First-principles data

KInSb₃P (space group Pnma)
functional: r²SCAN
modulus of rigidity: 17 GPa
elastic modulus: 42 GPa

PtHfO₄ (space group P2/m)
functional: r²SCAN
modulus of rigidity: 101 GPa
elastic modulus: 264 GPa

LuHf₃Be₄Ge₄ (space group P6̄m2)
functional: GGA-PBEsol
modulus of rigidity: 109 GPa
elastic modulus: 257 GPa

Zr₂NbC₂N (space group Immm)
functional: GGA-PBEsol
modulus of rigidity: 189 GPa
elastic modulus: 460 GPa